| formula | case | method | remark | solute segregation energy from its most stable site in bulk Cu to the most favourable segregation site (negative for exothermic segregation) [eV] |
|---|---|---|---|---|
| B solute at the Σ19(331)[1-10] STGB in fcc Cu | 0.9 solute atoms/nm² | PBEsol | the same calculation in r2SCAN missed its lab check | -1.68 |